| formula | space group | system | theory | result |
|---|---|---|---|---|
| AgMgRhCl6 | P-31c | - | r2SCAN | volume 22 Å³/atom |
| BiGaV2O8 | P-3m1 | - | r2SCAN | energy of formation -2.1 eV/atom |
| Rh5AuGa4 | P4/mmm | - | r2SCAN | interband ε2 (3 eV) 13; interband ε2 (5 eV) 4.9 |
| Sr2MnTaO6 | I4/mmm | - | r2SCAN+U | sizes of spin moments (with spin-orbit coupling, Mn) 3.28 μB |
| Ba2InIrO6 | C2/m | - | r2SCAN | mean Bader basin volume (Ba) 22.5 Å³; mean Bader basin volume (In) 11.1 Å³; mean Bader basin volume (Ir) 11.0 Å³; mean Bader basin volume (O) 12.9 Å³ |
| SnAs2 | Pa-3 | 119Sn Mössbauer spectrum | r2SCAN+rVV10 | isomer shift against CaSnO3 or SnO2 (Sn) 1.89 mm/s; quadrupole splitting (Sn) -0.01 mm/s; field gradient Vzz (Sn) 0.085 ×10²¹ V/m²; field gradient's asymmetry (Sn) 0.00 |
| Pb2ZnNpO6 | P21/c | - | r2SCAN+U | energy of formation -2.0 eV/atom |
| C24H22Cu2I2N4 | P-1 | - | r2SCAN + spin-orbit coupling | valence spin splitting 0.00 meV; valence spin splitting coefficient α 0.00 eV Å; conduction spin splitting 0.00 meV; conduction spin splitting coefficient α 0.00 eV Å |
| MgCd(NO2)4·2H2O | C2/c | - | r2SCAN | electron density of states mass 12 m_e; effective density of conduction states at 300 K 1e+21 per cm³; distance to the next conduction band 0.00 eV; hole mass 9.8 m_e; hole density of states mass 12 m_e; effective density of valence states at 300 K 1.1e+21 per cm³ |
| TaPt9Ga2 | P4/mmm | - | r2SCAN | colour CIELAB (L*) 82; colour CIELAB (a*) -2; colour CIELAB (b*) -1; colour CIELAB (C*) 3 |
| Rh2O2F3 | C2/c | - | r2SCAN | elastic constant (C11) 277 GPa; elastic constant (C12) 97.1 GPa; elastic constant (C13) 67.5 GPa; elastic constant (C22) 207 GPa; elastic constant (C23) 120 GPa; elastic constant (C33) 195 GPa |
| ZrSnS3 | P21/m | - | r2SCAN+rVV10 shifted to the HSE06 gap | calculated onset above band gap 0.25 eV; onset of direct absorption at 10 per μm 1.90 eV; efficiency of an ideal solar cell 0.5 μm thick by direct absorption 13.8 % |
| Cs2Y2PuS6 | C2/m | - | r2SCAN+rVV10 | distance to the next valence band of its spin 0.25 eV |
| ScMgPt | Pnma | - | r2SCAN | states at Fermi level with spin-orbit coupling 0.50 per eV per atom; cohesive energy with spin-orbit coupling 4.56 eV/atom |
| (O2)Zn2F5 | Cmmm | - | r2SCAN | calculated whole band gap of the insulating spin 1.42 eV |
| Ta5Nb6Pt | Immm | - | r2SCAN | states at the Fermi level per eV per atom of its element (Ta 5d) 0.83; states at the Fermi level per eV per atom of its element (Nb 4d) 0.83; states at the Fermi level per eV per atom of its element (Pt 5d) 0.19 |
| YMg2Rh4Sn | R-3m | - | r2SCAN | bulk modulus 139 GPa |
| ZnAlCrS4 | Imma | - | HSE06 | calculated least direct gap 2.66 eV |
| TaS2Br | Cmcm | - | HSE06 | calculated least direct gap 1.12 eV; calculated band gap with spin-orbit coupling 1.12 eV; calculated least direct gap with spin-orbit coupling 1.12 eV |
| CaPt6CuB2 | P6/mmm | - | r2SCAN | states at Fermi level with spin-orbit coupling 0.31 per eV per atom; cohesive energy with spin-orbit coupling 5.43 eV/atom |
| K2CdSn | Cmcm | - | r2SCAN | nearest neighbours (Cd–Sn) 2.78 Å; nearest neighbours (K–Sn) 3.73 Å |
| nickel monosulfide | P4_2/mnm | - | r2SCAN | net moment 0.0 μB/atom |
| RbLuMnS3 | Cmcm | - | r2SCAN+rVV10 | mean Bader charge (Rb) 0.83 e; mean Bader charge (Lu) 1.97 e; mean Bader charge (Mn) 1.11 e; mean Bader charge (S) -1.30 e |
| Sc2In3Al | Cmmm | - | r2SCAN | plasma frequency 4.26 eV; rms Fermi velocity 5.57 ×10⁵ m/s; resistivity times mean free path 16.6 ×10⁻¹⁶ Ω m²; lowest plasma frequency 3.70 eV; highest plasma frequency 4.96 eV; resistivity times mean free path along best axis 12.8 ×10⁻¹⁶ Ω m² |